First-principles data

- V2Mn3Al (P4/mmm), (110) facet, 8.1 Å slab: DFT (r2SCAN) (remark: doubtful) density of states within about 0.2 eV of the Fermi level 0.565 states/eV per atom, spin polarisation near the Fermi level -0.54 %, largest spin moment on one atom 3.614 μB
- NiCuTe (P4/nmm), (001) surface, 11.5 Å film: hybrid DFT (HSE06) density of states within about 0.2 eV of the Fermi level 0.397 states/eV per atom
- LaFeIrSi2 (I-4m2): hybrid DFT (HSE06) density of states within about 0.2 eV of the Fermi level 0.369 states/eV per atom
- PdWP2 (P6_3/mmc): DFT (r2SCAN) (remark: doubtful) density of states within about 0.2 eV of the Fermi level 0.249 states/eV per atom
- TiTaWRu (P4mm), (110) facet, 13.3 Å slab: r2SCAN+rVV10 density of states within about 0.2 eV of the Fermi level 0.809 states/eV per atom
- Ni4Cu3Al (I4/mmm), (100) facet, 3.6 Å slab: DFT (PBEsol) density of states within about 0.2 eV of the Fermi level 1.082 states/eV per atom
- Sc7Rh2Se2 (Imm2), (010) facet, 14.0 Å slab: DFT (r2SCAN) density of states within about 0.2 eV of the Fermi level 0.870 states/eV per atom
- NbVMo3 (Cmcm), (001) facet, 4.4 Å slab: DFT (PBEsol) density of states within about 0.2 eV of the Fermi level 1.194 states/eV per atom
- LaRu2GeSi (I4mm): HSE12 density of states within about 0.2 eV of the Fermi level 0.288 states/eV per atom
- BaSrPtSi, film, in (11-20) orientation,, thickness t ≈ 11 Å (ordered-cell indices), Ca substitution at the outermost Ba sites: DFT (PBEsol) density of states within about 0.2 eV of the Fermi level 0.837 states/eV per atom
- IrNi5 (Amm2), (010) facet, 7.6 Å slab: DFT (PBEsol) density of states within about 0.2 eV of the Fermi level 1.742 states/eV per atom, spin polarisation near the Fermi level -45.94 %, largest spin moment on one atom 0.820 μB
- SrIr4In6 (I-42m), (001) surface, 10.0 Å film: DFT (PBEsol) density of states within about 0.2 eV of the Fermi level 0.819 states/eV per atom